the nitrogen–iodine neutral-atom pair in isolation (vs. Ecm, classical scattering on the repulsive part of V(r), lowest state found) was studied in scalar-relativistic ωB97M-V (remark: not checked against measurements), where its momentum-transfer cross section (at 100 eV) equals 3.16 Å², its momentum-transfer cross section (at 300 eV) equals 1.82 Å², its momentum-transfer cross section (at 1000 eV) equals 0.868 Å² and its momentum-transfer cross section (at 3000 eV) equals 0.384 Å². the krypton–rhenium neutral-atom pair in isolation (vs. Ecm, classical scattering on the repulsive part of V(r), lowest state found) was studied in scalar-relativistic Hartree-Fock (remark: not checked against measurements), where its momentum-transfer cross section (at 100 eV) equals 5.21 Å², its momentum-transfer cross section (at 300 eV) equals 3.28 Å², its momentum-transfer cross section (at 1000 eV) equals 1.82 Å² and its momentum-transfer cross section (at 3000 eV) equals 1.00 Å². Within scalar-relativistic ωB97M-V, the nickel–rhenium neutral-atom pair in isolation (vs. Ecm, classical scattering on the repulsive part of V(r), lowest state found) (remark: not checked against measurements) is found to have a momentum-transfer cross section (at 100 eV) of 4.05 Å², a momentum-transfer cross section (at 300 eV) of 2.67 Å², a momentum-transfer cross section (at 1000 eV) of 1.57 Å² and a momentum-transfer cross section (at 3000 eV) of 0.888 Å². the lanthanum–thallium neutral-atom pair in isolation (vs. Ecm, classical scattering on the repulsive part of V(r), lowest state found) was studied in scalar-relativistic Hartree-Fock (remark: not checked against measurements), where its momentum-transfer cross section (at 100 eV) equals 6.41 Å², its momentum-transfer cross section (at 300 eV) equals 4.07 Å², its momentum-transfer cross section (at 1000 eV) equals 2.36 Å² and its momentum-transfer cross section (at 3000 eV) equals 1.32 Å². Within scalar-relativistic LDA, the silicon–thallium neutral-atom pair in isolation (vs. Ecm, classical scattering on the repulsive part of V(r), lowest state found) (remark: not checked against measurements) is found to have a momentum-transfer cross section (at 100 eV) of 4.13 Å², a momentum-transfer cross section (at 300 eV) of 2.58 Å², a momentum-transfer cross section (at 1000 eV) of 1.36 Å² and a momentum-transfer cross section (at 3000 eV) of 0.686 Å². Within scalar-relativistic Hartree-Fock, an isolated pair of neutral Li and Zn atoms (lowest electronic state found, classical scattering by the repulsive part of the potential, by centre-of-mass energy) (remark: not checked against measurements) is found to have a momentum-transfer cross section (at 100 eV) of 1.59 Å², a momentum-transfer cross section (at 300 eV) of 0.792 Å², a momentum-transfer cross section (at 1000 eV) of 0.314 Å² and a momentum-transfer cross section (at 3000 eV) of 0.121 Å². an isolated pair of neutral Al and Pd atoms (lowest electronic state found, classical scattering by the repulsive part of the potential, by centre-of-mass energy) was studied in scalar-relativistic PBE0 (remark: not checked against measurements), where its momentum-transfer cross section (at 100 eV) equals 3.59 Å², its momentum-transfer cross section (at 300 eV) equals 2.21 Å², its momentum-transfer cross section (at 1000 eV) equals 1.10 Å² and its momentum-transfer cross section (at 3000 eV) equals 0.528 Å². Within scalar-relativistic LDA, the helium–neon neutral-atom pair in isolation (vs. Ecm, classical scattering on the repulsive part of V(r), lowest state found) (remark: the same calculation in r2SCAN missed its lab check on noble gases' repulsion below 80 eV) is found to have a momentum-transfer cross section (at 100 eV) of 0.785 Å², a momentum-transfer cross section (at 300 eV) of 0.310 Å², a momentum-transfer cross section (at 1000 eV) of 0.101 Å² and a momentum-transfer cross section (at 3000 eV) of 0.0278 Å².